First-principles data

An O atom (in O2; bonded to O; accepting an H bond from N) of reacted O3 (split into O2 (on Si) and H2NO (with NH2 from the slab, with no bond to the surface)) on amorphous Si₂N₂O slab with 1.7 NH₂/nm², 3.4 OH/nm² and 3.4 NH/nm² on its surface (areal coverage of 0.85 per square nanometer) was studied in r2SCAN ΔSCF on r2SCAN+rVV10 geometries (remark: not checked against measurements; one small patch, and a learned potential made the glass; the surface is metastable, as it has a lower form; other products may be lower), where its initial-state part of the O 1s shift (relative to O bonded to 2 O in gaseous O3) equals -7.09 eV.
Within r2SCAN ΔSCF on r2SCAN+rVV10 geometries, an O atom (bonded to C, and to 2 Hf of the surface) of intact adsorbed CoCp(CO)2 on bare monoclinic HfO2(001) (coverage 0.95 per nm²) (remark: not checked against measurements; the surface is metastable, as it has a lower form; a bond of the surface opens) is found to have an initial-state part of the O 1s shift (relative to O bonded to C in gaseous CoCp(CO)2) of -0.01 eV.
Within r2SCAN ΔSCF, the scandium–strontium complex (Sc_Hf–Sr_Hf) in ordered Hf₀.₅Zr₀.₅O₂ [Pc] (polar orthorhombic phase, Hf and Zr in alternate (001) planes, charge -1, atom: O with 1 O at 1.49 Å, 1 Sc at 2.12 Å, 1 Zr at 2.16 Å and 1 Sr at 2.53 Å, 2.1 Å from the defect) (remark: such values missed their lab check) is found to have an initial-state component of the oxygen 1s XPS chemical shift, referenced to the same crystallographic site in the defect-free host of 2.80 eV.
A surface O atom (bonded to H and 2 La, and to Zr of the adsorbate; 0.2 Å above the adsorbate-free surface's top heavy atom) beside the adsorbed product of the step O-Zr(NEtMe)3* + H2O → O-Zr(NEtMe)2(OH)* + HNEtMe (earlier: Zr(NEtMe)4 binds at O-H and loses NEtMe as HNEtMe) on hydroxylated hexagonal La2O3(0001), with 10.0 OH per nm² (coverage 0.83 per nm²) was studied in r2SCAN ΔSCF on r2SCAN+rVV10 geometries (remark: its lab check passed, but had no case like this; one of several forms of this termination; the surface is metastable, as it has a lower form; the substrate's O line converged slowly; the product may have lower forms), where its initial-state part of BE(O 1s) − BE(substrate O 1s) equals 1.62 eV.